Simulation summary

| compound | symmetry | system | theory | remark | result |
|---|---|---|---|---|---|
| reaction Rh(hfac)(CO)2* + O* → Rh(CF3C(O)CC(CF3)O)(CO)2* + OH* on Rh(111) precovered with 7.6 O per nm² | - | 1.57 nm² cell, hfac: hexafluoroacetylacetonate | r2SCAN+rVV10//rev-vdW-DF2 | the same calculation in rev-vdW-DF2 missed its lab check on clean surfaces' barriers; the layer rearranges into a higher form than its reference, and a lower one may exist; the layer has a lower arrangement that the search missed; the barrier may be too high, as the path starts above the reactants' lowest state; the search may have missed a lower arrangement of the layer; the slab's lower magnetic state isn't used | E_act vs. separately adsorbed reactants 2.50 eV |
| *MoOCl4 → *MoCl4 + *O on Mo(321) predosed with silicon to 5.4 atoms nm⁻² | - | surface cell area 1.11 nm² | harmonic transition-state theory on rev-vdW-DF2 | this method missed its lab check on clean surfaces' barriers; the barrier may be too high, as the path starts above the reactants' lowest state; may be too fast, as any rise to the separated fragments isn't counted; further bonds break past the saddle | base-10 logarithm of the reactive sticking coefficient at 300 °C 0.0 |
| monoclinic HfO2 | - | silicon-strontium pair (Si_Hf–Sr_Hf), charge -1, spin 1/2, about C1 symmetry, nucleus: Hf with 7 O at 2.05 to 2.23 Å, 2.16 Å from the atom with the most spin | HSE06 hybrid DFT | this charge is never the stable one | net unpaired spin inside the atomic Voronoi polyhedron -0.005 electrons; d contribution to the site's PAW-sphere spin magnetisation -0.005 electrons |
| conversion of adsorbed CHC(O)CCHO and adsorbed oxygen into adsorbed CC(O)CCHO and adsorbed OH on Ir(100) | - | - | harmonic transition-state theory on RPBE//rev-vdW-DF2 | - | log10(k_rev/s⁻¹) at 300 °C, per site at unit coverages 9.2 |
| bilayer of a-HfO2 on top of a-In3GaZn2O8 | - | O atom (bonded to 3 Hf at 2.03 to 2.14 Å; 2.7 Å from the defect's centre; 4.0 Å into the amorphous HfO2 from the interface) at interstitial O (charge -2; 2.7 Å into the amorphous HfO2 from the interface) in a stack | PBEsol ΔSCF on HSE06 geometries | atoms' shifts narrowly missed their lab check; one small model of the interface; includes a wider rearrangement of the stack; atoms move off their sites | EB − ⟨EB⟩ for O 1s (average taken inside the amorphous HfO2 without the defect) -0.70 eV; initial-state contribution to the O 1s core-level shift relative to the mean line position inside defect-free amorphous HfO2 -0.69 eV; O 1s final-state shift, referenced to the mean peak position in the interior of the pristine amorphous HfO2 -0.01 eV |
| a-SiO2 surface at a coverage of 4.1 F nm⁻² | - | etch step (*O)SiF3 + COF2(g) → *OCOF + SiF4(g) (COF2 breaking the last Si-O back bond; once the site has reacted with 2 HF), Si site with initial Si-F bond lengths of 1.56, 1.57 and 1.57 Å and Si-O of 1.60 Å, cleavage of the 1.60 Å bond, 1.45 nm² surface cell | RPBE//r2SCAN+rVV10 | not checked against measurements; a better way to the gas may need less; one patch of a glass that a learned potential made; one site of one small amorphous model; the surface is metastable, as it has a lower form | E_des of the gaseous product -0.21 eV |
| wurtzite AlN | P63mc | Ta on Al's site, charge +1, spin 1/2, about Cs symmetry, nucleus: Al with 4 N at 1.86 to 1.93 Å, 2.99 Å from the atom with the most spin, mean of 2 alike | DD-PBE0 on HSE06 geometries | - | e²qQ/h of ²⁷Al 7.30 MHz; net unpaired spin inside the atomic Voronoi polyhedron 0.009 electrons |
| solid Fe(C6H6O)(CO)3 (C6H6O has SMILES C=c1ccoc1=C) | - | P2/c molecular crystal with 4 formula units in the primitive unit cell | r2SCAN-D4//rev-vdW-DF2 | the same calculation in rev-vdW-DF2 missed its lab check on differences between like compounds; melting and decomposition are ignored; this method overstates metal-organics' vapor pressures, on average over tenfold | log10 VP (Pa, -25 °C) 0.7; log10 VP (Pa, 25 °C) 3.2; log10 VP (Pa, 75 °C) 5.0; temperature at which the vapour pressure of the solid reaches 1 Torr 275 K |
| the aqueous cleavage of the Si-Si bond of SiF-Si at a corner of a ten-atom cage cut from silicon and capped with H, as on a (111) face (a cluster model of silicon) by F⁻ with NH4⁺ | - | 3 further explicit waters, etchant at 1 mol/L, its parts already together, associative path | LC-ωPBE-D3(BJ)/SMD//B3LYP-D4 | this method missed its lab check; B3LYP-D4 and ωB97M-V disagree, so the saddle may be misplaced | activation free energy at 25 °C (largest rise from the reactants or any earlier minimum) 106.3 kJ/mol; log10 k (Eyring, per bond, k in s⁻¹, 25 °C, 1 M preassociated etchant) -5.8 |
| aqueous conversion of [Bi(SO4)(OH)(H2O)5] (distorted pentagonal bipyramidal, singlet, ligand bound by 1 sulfuryl O) to [Bi(SO4)(OH)(H2O)4] (pentagonal bipyramidal, singlet, ligand bound by 2 sulfuryl O) | - | balanced by liquid water; ligand, in any protonation state: sulfate | PBE0-D3(BJ)/SMD//B3LYP-D4 with no outer waters | not checked against measurements | standard Gibbs energy change (ΔG°, 25 °C) -5.4 kJ/mol |
| the gas-phase dissociation ZrCl3(hfac) → ZrCl2(hfac) + Cl | - | hfac: hexafluoroacetylacetonato | r2SCAN-D4//ωB97X-D3(BJ) | not checked against measurements | bond strength (BDE, 0 K) 3.59 eV |
| MgO | - | osmium replacing magnesium, charge +2, spin 1, about D4h symmetry, nucleus: O with 1 Os at 2.05 Å and 5 Mg at 2.14 to 2.21 Å, 2.05 Å from the atom with the most spin, mean of 4 alike | DD-PBE0 on HSE06 geometries | - | ¹⁷O isotropic hyperfine coupling constant -1.68 MHz; anisotropic ¹⁷O hyperfine coupling constant b (A∥ = a + 2b) -4.36 MHz; ¹⁷O CQ -4.58 MHz; net unpaired spin inside the atomic Voronoi polyhedron 0.044 electrons |